Computed values

compound  case  method  remark  result
InGaZnO₄ in a low-density amorphous state at 5.53 g/cm³  In atom (bonded to 5 O; to 6 O without the defect; 2.47 Å from the defect) at an O vacancy (charge 0; the missing O was bonded to 2 In and 1 Ga; nearest metals In at 1.5 Å, Ga at 1.7 Å, In at 2.5 Å, Zn at 3.2 Å and In at 3.5 Å)  r2SCAN  such values missed their lab check, which had only other elements; a learned potential made the glass  quadrupole coupling C_Q of ¹¹⁵In 173 MHz; field-gradient asymmetry η 0.62
amorphous indium gallium zinc oxide with an atomic ratio of In:Ga:Zn = 2:3:1  In atom (bonded to 5 O at 2.08 to 2.22 Å), quenched structure 1, no defects  HSE06 on r²SCAN geometries  such values missed their lab check, which had only other elements; a learned potential made the glass  quadrupole coupling C_Q of ¹¹⁵In 197 MHz